First-principles data

With hybrid DFT (HSE06), we obtain for the Ag-Y-Sn compound AgYSn2 in P4/mmm, No. 123 (with the lattice vectors of MgYSn2) a lowest Γ-point phonon frequency excluding acoustic modes (imaginary reported as negative) of 58.53 cm^-1.